Computed values

According to HSE, Ge2HfNi2 (I4/mmm) has a density of states within about 0.4 eV of the Fermi level of 0.373 states/eV per atom. At the r²SCAN level, Sc3Ni4Ge2Si2 (Immm) shows a density of states within about 0.4 eV of the Fermi level of 0.477 states/eV per atom. According to HSE, a neutral Sn antisite on the Ag site in AgSn5 (Fmmm) (24 atoms/cell) has a density of states within about 0.4 eV of the Fermi level of 0.407 states/eV per atom. According to HISS, La2PdSi3 (Fmmm) has a density of states within about 0.4 eV of the Fermi level of 0.374 states/eV per atom. At the r²SCAN level, Ru at the Fe position (site 3 of 3) in B4Fe3Mn (Pmm2) (1 of 12 replaced) shows a density of states within about 0.4 eV of the Fermi level of 0.426 states/eV per atom, a spin polarisation near the Fermi level of -31.26 %, a net spin moment of the cell of 32.18 μB and a largest spin moment on one atom of 2.586 μB. At the r²SCAN level, Co2La3Sn7 (P2/m) shows a density of states within about 0.4 eV of the Fermi level of 0.607 states/eV per atom. At the WC level, OP2Ti6 (C2/m) shows a density of states within about 0.4 eV of the Fermi level of 0.664 states/eV per atom. At the rVV10 level, Ge2P2Sr (R-3m) shows a density of states within about 0.4 eV of the Fermi level of 0.077 states/eV per atom. According to TM, Zn at the Si position in AsS2Sc4Si (P2/m) (1 of 4 replaced) has a density of states within about 0.4 eV of the Fermi level of 0.352 states/eV per atom. According to DFT-LDA, V3S4 (C2/m) has a density of states within about 0.4 eV of the Fermi level of 0.639 states/eV per atom, a spin polarisation near the Fermi level of 14.58 % and a largest spin moment on one atom of 1.501 μB. According to HSE, P2Ru2Sr (I4/mmm) has a density of states within about 0.4 eV of the Fermi level of 0.249 states/eV per atom. According to HSE, a neutral Pt vacancy defect in InPtZr (F-43m) (24 atoms/cell) has a density of states within about 0.4 eV of the Fermi level of 0.857 states/eV per atom. According to rVV10, TaW3S3Se5 (Cm) has a density of states within about 0.4 eV of the Fermi level of 0.330 states/eV per atom. According to r²SCAN+D3(BJ), Ag at the Cu position in CuMg4O5 (I4/mmm) (1 of 5 replaced) has a density of states within about 0.4 eV of the Fermi level of 0.097 states/eV per atom, a spin polarisation near the Fermi level of -49.56 %, a net spin moment of the cell of 4.908 μB and a largest spin moment on one atom of 0.713 μB. According to GGA-PBEsol, C at the N position in Ca2InIrN (P4/mmm) (1 of 6 replaced) has a density of states within about 0.4 eV of the Fermi level of 0.422 states/eV per atom. At the r²SCAN level, GeSi2Ti5 (Ama2) shows a density of states within about 0.4 eV of the Fermi level of 0.646 states/eV per atom. According to r²SCAN+rVV10, CGaMnMo (P63mc) has a density of states within about 0.4 eV of the Fermi level of 0.465 states/eV per atom, a spin polarisation near the Fermi level of -25.49 % and a largest spin moment on one atom of 2.417 μB. According to r²SCAN, Sc substituting for Cu (site 1 of 2) in Cu3AsSe4 (I-42m) (1 in 12) has a density of states within about 0.4 eV of the Fermi level of 0.381 states/eV per atom. At the r²SCAN level, Ba5Ga2Al3Sn (P-6m2) (remark: doubtful) shows a density of states within about 0.4 eV of the Fermi level of 0.348 states/eV per atom. According to TASK, Co6NbTi5 (Immm) has a density of states within about 0.4 eV of the Fermi level of 0.782 states/eV per atom. At the r²SCAN level, C substituting for P (site 1 of 2) in Y5P4Sb (R-3m) (1 in 12) shows a density of states within about 0.4 eV of the Fermi level of 0.162 states/eV per atom. At the HSE level, Ga at the In position in Al2CIn (P63/mmc) (1 of 8 replaced) shows a density of states within about 0.4 eV of the Fermi level of 0.143 states/eV per atom. At the GGA-PBEsol level, Ag at the Cu position in Ca4Cu (P-1) (1 of 6 replaced) shows a density of states within about 0.4 eV of the Fermi level of 1.006 states/eV per atom. According to r²SCAN+rVV10, Cu5IrNi (Cm) has a density of states within about 0.4 eV of the Fermi level of 0.659 states/eV per atom.